Relaxed structures from a DFT study of the reaction H2O* → OH* + H* on Mo(321) precovered with 1.2 PhEt per nm²

They can include metastable forms and reference structures, such as a clean host or a free molecule. Learned potentials proposed many of the starting structures, and made any amorphous part.

A slab (C16H20Mo99), relaxed in rev-vdW-DF2 with the first 45 atoms held:
135
Lattice="13.6343 0 0 -5.9991 12.2436 0 0 0 27.5" pbc="T T F"
Mo 0 0 6
Mo 2.363 1.36 6
Mo 4.727 2.721 6
Mo 7.09 4.081 6
Mo 9.453 5.442 6
Mo -1.818 6.802 6
Mo 0.545 8.162 6
Mo 2.909 9.523 6
Mo 5.272 10.883 6
Mo 9.271 0.291 6.841
Mo 11.635 1.652 6.841
Mo 0.364 3.012 6.841
Mo 2.727 4.373 6.841
Mo 5.09 5.733 6.841
Mo 7.453 7.093 6.841
Mo -3.818 8.454 6.841
Mo -1.454 9.814 6.841
Mo 0.909 11.175 6.841
Mo 4.908 0.583 7.683
Mo 7.272 1.943 7.683
Mo 9.635 3.304 7.683
Mo -1.636 4.664 7.683
Mo 0.727 6.025 7.683
Mo 3.09 7.385 7.683
Mo 5.454 8.745 7.683
Mo 7.817 10.106 7.683
Mo -3.454 11.466 7.683
Mo 0.545 0.875 8.525
Mo 2.909 2.235 8.525
Mo 5.272 3.595 8.525
Mo 7.635 4.956 8.525
Mo 9.998 6.316 8.525
Mo -1.272 7.677 8.525
Mo 1.091 9.037 8.525
Mo 3.454 10.397 8.525
Mo 5.817 11.758 8.525
Mo 9.817 1.166 9.366
Mo 12.18 2.526 9.366
Mo 0.909 3.887 9.366
Mo 3.272 5.247 9.366
Mo 5.636 6.608 9.366
Mo 7.999 7.968 9.366
Mo -3.272 9.328 9.366
Mo -0.909 10.689 9.366
Mo 1.454 12.049 9.366
Mo 3.095 0.117 10.216
Mo 5.463 1.467 10.213
Mo 7.826 2.834 10.207
Mo 10.188 4.192 10.225
Mo -1.089 5.561 10.218
Mo 1.274 6.917 10.22
Mo 3.638 8.278 10.224
Mo 6.003 9.639 10.213
Mo -5.27 11.001 10.207
Mo 8.208 5.854 11.039
Mo -3.072 7.215 11.045
Mo 1.656 9.929 11.043
Mo 4.015 11.293 11.039
Mo 12.376 0.415 11.088
Mo 1.121 1.782 11.067
Mo 3.483 3.138 11.068
Mo 5.856 4.496 11.07
Mo -0.72 8.577 11.095
Mo 8.021 0.685 11.875
Mo 10.379 2.063 11.927
Mo -0.875 3.439 11.907
Mo 1.485 4.797 11.906
Mo 3.837 6.149 11.9
Mo 6.191 7.495 11.879
Mo 8.562 8.85 11.866
Mo -2.721 10.234 11.926
Mo -0.356 11.575 11.885
Mo 4.221 9.132 12.743
Mo 3.687 0.97 12.795
Mo 6.022 2.329 12.762
Mo 8.386 3.751 12.764
Mo 10.757 5.058 12.761
Mo -0.55 6.439 12.779
Mo 1.834 7.809 12.768
Mo 6.534 10.508 12.764
Mo -4.711 11.888 12.774
Mo 12.919 1.26 13.492
Mo 1.62 2.597 13.486
Mo 3.963 3.945 13.481
Mo 6.317 5.33 13.467
Mo 8.721 6.78 13.525
Mo -0.189 9.447 13.46
Mo 2.184 10.857 13.54
Mo 4.529 12.087 13.642
Mo -2.573 8.017 13.651
Mo 8.486 1.703 14.244
Mo 10.971 2.873 14.245
Mo -0.333 4.254 14.232
Mo 2.009 5.599 14.218
Mo 4.394 6.955 14.22
Mo -4.624 9.824 14.242
Mo 6.221 0.132 14.326
Mo 6.744 8.266 14.305
Mo -2.123 11.04 14.263
C 9.931 6.974 15.613
C 3.398 11.123 15.62
H 10.208 5.935 15.82
C 8.491 7.287 15.838
H 3.677 10.089 15.849
C 1.956 11.435 15.848
C -2.64 7.947 15.865
C 4.456 12.105 15.865
C -3.084 9.343 16.039
C 10.009 1.254 16.057
C 7.617 0.582 16.226
H -1.052 6.538 16.211
C 8.155 8.675 16.221
H 6.064 10.72 16.174
H 7.939 6.49 16.348
C 8.66 1.549 16.45
H 10.792 1.954 16.429
C -4.434 9.642 16.438
H -2.3 10.043 16.41
H 1.41 10.64 16.369
H 12.5 0.155 16.469
H -0.59 8.216 16.465
C -1.411 7.495 16.632
C 5.694 11.657 16.622
H 6.673 0.758 16.768
H 7.221 8.838 16.783
H 8.423 2.506 16.92
H -4.661 10.597 16.92
C -1.692 7.344 18.133
C 5.422 11.469 18.121
H -2.484 6.6 18.311
H 4.648 10.704 18.287
H 11.072 0.162 18.583
H -2.023 8.297 18.575
H 6.334 11.152 18.65
H -0.789 7.016 18.669
